| Formula | Symmetry | Method | Debye characteristic temperature from elastic data [K] |
|---|---|---|---|
| Rh5IrW2 | Amm2 | r²SCAN | 433.2 |
| V2Cu3Au | Pm | PET-OMat-S (machine-learned potential) | 283.4 |
| Na2CsF3 | Immm | PBEsol | 275.3 |
| ordered Sc0.25In0.5Al0.25N | I-4 | PBEsol | 458.1 |